{"formula": "the aqueous conversion of [ZrCl(OH)2(H2O)3]⁺ (distorted octahedral, singlet) to [ZrCl(OH)2(H2O)5]⁺ (dodecahedral, singlet)", "case": "balanced by liquid water", "xc": "PBE0-D3(BJ)/SMD//B3LYP-D4 with no outer waters", "remark": "not checked against measurements", "standard Gibbs energy change at 25 °C [kJ/mol]": 37.4}
{"formula": "the aqueous conversion of [GaF2(OH)(H2O)3] (octahedral, singlet) to [GaF2(OH)(H2O)2] (trigonal bipyramidal, singlet)", "case": "balanced by liquid water", "xc": "ωB97M-V/SMD//B3LYP-D4 with 12 explicit outer waters and a learned potential's vibrations", "remark": "not checked against measurements; unsure by about 10 kJ/mol", "standard Gibbs energy change at 25 °C [kJ/mol]": 9.0}